Calculated properties

| Formula | Space group | System | Theory | Result |
|---|---|---|---|---|
| Mg3STe2 | P3m1 | As substituting for Te (site 1 of 2), 1 in 8 | DFT-PBEsol | lattice constant a 4.291 Å; lattice constant c 10.85 Å; mean distance from the doped site to its 4 nearest neighbours 2.580 Å; change in volume per atom -2.082 % |
| trigonal Bi3 Ge1 Sb1 Te7 | P3m1 | point defect I_Te (site 6 of 7), substitution level 1/21 | r2SCAN+rVV10 | computed widest gap near the Fermi level 0.453 eV; computed gap between filled and empty levels 0.000 eV |